Computed values

AcN (P63mc), O substituting for N, 1 in 24
functional: DFT-PBEsol
ΔE_sub: -3.46 eV

Mo₃ReS₅Se₃ (Pm, No. 6)
functional: PET-OMat-S (machine-learned potential)
remark: doubtful: it includes the strain energy of another functional's geometry
Mo₄S₅Se₃–Re₄S₅Se₃ mixing energy (Pm endmembers as reference): 4.076 meV atom⁻¹